Crystal, System, Theory, Remark, "per-molecule reaction energy ΔEr (from the uncoated surface and gaseous reactant, ΔEr < 0 favorable) [eV]", Work function Φ of the uncoated substrate [eV]
bare (111)-oriented platinum surface, "ordered monolayer of the thiol C11H24S (R-SH → RS* + ½ H2, R = undecyl), 4.28 molecules per square nanometre, with 2 in the computational cell", r2SCAN+rVV10 on rev-vdW-DF2 geometries, not checked against measurements, -2.57, 5.84